DFT results

the V2Se3 (0 1 0) surface in Cm (15.5 Å film) was studied in PBEsol+DMFT, where its largest paramagnetic-state d-shell local moment at long times equals 1.050 Bohr magnetons, its largest instantaneous d-shell magnetic moment equals 2.095 Bohr magnetons and its quasiparticle mass enhancement equals 1.898. TiTaO4 in P2/c was studied in PBEsol+DMFT, where its largest paramagnetic-state d-shell local moment at long times equals 0.827 Bohr magnetons, its largest instantaneous d-shell magnetic moment equals 1.324 Bohr magnetons and its quasiparticle mass enhancement equals 3.813. Within PBEsol+DMFT, a Be dopant on a Si site (Be_Si) in xifengite (Fe5Si3) (1 in 12) is found to have a largest paramagnetic-state d-shell local moment at long times of 1.410 Bohr magnetons and a largest instantaneous d-shell magnetic moment of 2.167 Bohr magnetons. the VMoP2 (10-10) surface in P-3m1 (8.1 Å film) was studied in PBEsol+DMFT, where its largest paramagnetic-state d-shell local moment at long times equals 0.550 Bohr magnetons, its largest instantaneous d-shell magnetic moment equals 1.953 Bohr magnetons and its quasiparticle mass enhancement equals 1.349. Within PBEsol+DMFT, Cr2Ti2WC5 in R-3m is found to have a largest paramagnetic-state d-shell local moment at long times of 0.865 Bohr magnetons and a largest instantaneous d-shell magnetic moment of 2.078 Bohr magnetons. Within PBEsol+DMFT, W2Rh3Co3 in P-6m2 is found to have a largest paramagnetic-state d-shell local moment at long times of 0.322 Bohr magnetons and a largest instantaneous d-shell magnetic moment of 1.501 Bohr magnetons. Within PBEsol+DMFT, the TiV2N (1 0 0) surface in P4/nmm (4.5 Å film) is found to have a largest paramagnetic-state d-shell local moment at long times of 0.573 Bohr magnetons, a largest instantaneous d-shell magnetic moment of 2.042 Bohr magnetons and a quasiparticle mass enhancement of 1.423. A W dopant on a vanadium site (W_V) in Ta2VFe3 in R-3m (1 in 4) was studied in PBEsol+DMFT, where its largest paramagnetic-state d-shell local moment at long times equals 0.684 Bohr magnetons and its largest instantaneous d-shell magnetic moment equals 1.926 Bohr magnetons.